DFT results

| formula | symmetry | functional | calculated onset above band gap [eV] | onset of direct absorption at 10 per μm [eV] | direct absorption at 589 nm [per μm] | efficiency of an ideal solar cell 0.5 μm thick by direct absorption [%] |
|---|---|---|---|---|---|---|
| Cr2Se3 | R-3c | r2SCAN shifted to the HSE06 gap | 0.44 | 1.32 | 23 | 10.1 |
| Pb2Tl3SbS6 | C2/m | r2SCAN+rVV10 shifted to the HSE06 gap | 0.32 | 1.37 | 11 | 14.4 |
| Cs13Nb2In6As10 | P-1 | r2SCAN+rVV10 shifted to the HSE06 gap | 0.30 | 1.84 | 11 | 9.2 |
| Cu3Fr3Sb2 | R-3m | r2SCAN+rVV10 shifted to the HSE06 gap | 0.03 | 2.42 | 1.6 | 23.1 |
| AlLuCO | P6_3mc | r2SCAN shifted to the HSE06 gap | 1.10 | 3.73 | 0.00 | 1.0 |
| Sn2MnZnO6 | R3 | r2SCAN+U shifted to the HSE06 gap | 1.19 | 4.46 | 0.00 | 6.2 |
| RuBiBaO6 | P312 | r2SCAN shifted to the HSE06 gap | 0.06 | 2.23 | 0.00 | 18.4 |
| Cs2Zr7CI18 | R-3 | r2SCAN shifted to the HSE06 gap + SOC | 0.08 | 1.47 | 0.61 | 4.3 |
| AgCl2F2 | P4/mbm | r2SCAN+rVV10 shifted to the HSE06 gap | 0.36 | 2.44 | 0.00 | 11.8 |
| RbCaBiI6 | P312 | r2SCAN shifted to the HSE06 gap + SOC | 0.01 | 2.63 | 0.00 | 12.5 |
| Ga2Cu2TeS3 | C2 | r2SCAN shifted to the HSE06 gap | 0.10 | 2.84 | 3.2 | 24.4 |
| Fe5V(PO4)6 | P1 | r2SCAN+U shifted to the HSE06 gap | 0.01 | 2.87 | 0.91 | 9.1 |
| Ba3P2 | I-42d | r2SCAN+rVV10 shifted to the HSE06 gap | 0.22 | 2.13 | 9.0 | 19.8 |
| C16H13ClOS | Cc | r2SCAN+rVV10 shifted to the HSE06 gap | 0.24 | 2.86 | 0.00 | 8.1 |
| Al2NiS4 | Imma | r2SCAN shifted to the HSE06 gap | 0.43 | 2.66 | 0.13 | 14.3 |
| IrF5 | C2/c | r2SCAN+rVV10 shifted to the HSE06 gap | 0.00 | 2.90 | 1.9 | 23.7 |